Simulation summary

Formula, System, Theory, Remark, Result
F/Si(111) at a coverage of one F on every top-layer Si atom, "etch step (*Si)3SiF + NH3(g) → (*Si)3Si(NH2) + HF(g) (NH3 replacing F), 1.15 nm² cell", rev-vdW-DF2//r²SCAN+rVV10, not checked against measurements, E_ads = E(surface + reactant) − E(surface) − E(reactant) -0.40 eV; reaction energy from separated reactants to separated products 0.46 eV; energy of reaction from infinitely separated reactants to surface-bound products prior to desorption 0.12 eV; energy required to desorb the volatile reaction product 0.34 eV
"SiO₂(101) (α-cristobalite, 4.9 single silanols/nm²)", "reaction O-SiHMe2* + H → O-SiHMe(CH2)* + H2 (hydrogen abstraction by a radical; following O-H* + SiH2Me2 → O-SiHMe2* + H2; the grafted Si is bonded to one O of the surface), 1.63 nm² cell", HSE06-D3(BJ)//r²SCAN+rVV10 with a ωB97M-V cluster correction, not checked against measurements; no other adsorption site was searched, E(pre-reaction complex) − E(surface) − E(gas-phase reactant) -0.04 eV